Compound & System & Theory & Remark & Thermochemical threshold at 0 K [eV] \\
\hline
gas-phase dissociative ionization e⁻ + Ta(OEt) → Ta⁺ + OEt + 2 e⁻ & - & PBE0-D3(BJ)//ωB97X-D3(BJ) & not checked against measurements; an atom's spin-orbit lowering may be too small; a structure keeps a stray imaginary mode & 11.65 \\
gas-phase DEA reaction BF$_{3}$(OH$_{2}$) + e⁻ → BF$_{2}$(OH$_{2}$) + F⁻ & - & PBE0-D3(BJ)//ωB97X-D3(BJ) & not checked against measurements & 3.94 \\
the gas-phase dissociative electron attachment e⁻ + SnMe2(CF3) → SnMe2⁻ + CF3 & - & r²SCAN-D4//ωB97X-D3(BJ) & not checked against measurements & 0.81 \\
gas-phase dissociative electron attachment e⁻ + SnH3Et → SnH2Et⁻ + H & - & ωB97M-V//ωB97X-D3(BJ) & not checked against measurements & 1.47 \\
gas-phase ion-pair formation e⁻ + SiH3(iPr-amd) → SiH2(iPr-amd)⁺ + H⁻ + e⁻ & iPr-amd: N,N'-diisopropylacetamidinato & ωB97M-V//ωB97X-D3(BJ) & not checked against measurements & 7.13 \\
electron-impact cracking of IrHCl3 gas to IrCl3⁺ + H + 2e⁻ & - & B2GP-PLYP-D3(BJ)//ωB97X-D3(BJ) & not checked against measurements; a ground state's spin is unsure & 11.90 \\
the gas-phase dissociative ionization e⁻ + SnH2(thf) → SnH2⁺ (as loosely held pieces) + THF + 2 e⁻ & thf: tetrahydrofuran & CCSD(T)//ωB97X-D3(BJ) & not checked against measurements & 8.49 \\
gas-phase electron-impact dissociative ionization GeH(GeH$_{3}$) + e⁻ → GeH$_{3}$⁺ + GeH + 2e⁻ & - & B2GP-PLYP-D3(BJ)//ωB97X-D3(BJ) & not checked against measurements & 10.27 \\
dissociative attachment of a free electron to SeF$_{3}$ (gas phase, products SeF$_{2}$⁻ and F) & - & B2GP-PLYP-D3(BJ)//ωB97X-D3(BJ) & not checked against measurements & 0.50 \\
the gas-phase dissociative electron attachment e⁻ + Zr(SiCl3)Cl3 → Zr(SiCl3)Cl2 + Cl⁻ & - & r²SCAN-D4//ωB97X-D3(BJ) & not checked against measurements & 1.05 \\
the gas-phase ion-pair formation e⁻ + Ni(C2Me2)(CO)3 → Ni(C2Me2)(CO)2⁻ + CO⁺ + e⁻ & C2Me2: 2-butyne & ωB97M-V//ωB97X-D3(BJ) & not checked against measurements; the double hybrid and the other functionals disagree & 14.63 \\
the gas-phase dissociative ionization e⁻ + NbOCl → NbCl⁺ + O + 2 e⁻ & - & PBE0-D3(BJ)//ωB97X-D3(BJ) & not checked against measurements & 14.54 \\